{"formula": "monoclinic La6SbSe5", "sg": "C2/m", "xc": "r2SCAN+rVV10", "density of electronic states at ε_F [per eV per atom]": 0.52}
{"formula": "hexagonal HfIr6Si4", "sg": "P-6m2", "xc": "DFT (r2SCAN)", "imaginary dielectric function ε_2 (interband only) at 3 eV": 16, "imaginary dielectric function ε_2 (interband only) at 5 eV": 11}
{"formula": "trigonal CaZnSbH", "sg": "P3m1", "xc": "DFT (r2SCAN)", "magnitude of the Zn quadrupole coupling constant [MHz]": 5.58, "frequency of the uppermost Zn NQR line [MHz]": 1.67, "V_zz at the Sb nucleus [×10²¹ V/m²]": -8.59, "EFG asymmetry (Sb)": 0.00, "magnitude of the Sb quadrupole coupling constant [MHz]": 113, "frequency of the uppermost Sb NQR line [MHz]": 33.8}
{"formula": "monoclinic CsSrZnCl5", "sg": "C2/c", "xc": "r2SCAN+rVV10", "m_e* (11° from a*) [mₑ]": 0.45, "effective mass of electrons along the crystallographic b axis [mₑ]": 0.46, "effective mass of electrons at an angle of 11° to the crystallographic c axis [mₑ]": 0.55}
{"formula": "rhombohedral Zn2CrV3O8", "sg": "R-3", "xc": "r2SCAN+U shifted to the HSE06 gap", "refractive index at 589 nm (E ⊥ c)": 2.27, "refractive index at 589 nm for light polarized along c": 2.13}
{"formula": "monoclinic AgMnAs2O7", "sg": "C2", "xc": "r2SCAN + spin-orbit coupling", "magnetic anisotropy energy density [MJ/m³]": 0.085, "magnetic anisotropy energy (MAE) [meV per magnetic atom]": 0.074}
{"formula": "Sc4In3", "sg": "R-3", "xc": "DFT (r2SCAN)", "density of electronic states at ε_F [per eV per atom]": 0.81}
{"formula": "tetragonal Ni2CuSb", "sg": "I4/mmm", "xc": "DFT (r2SCAN)", "DOS(E_F) (with SOC) [per eV per atom]": 0.47}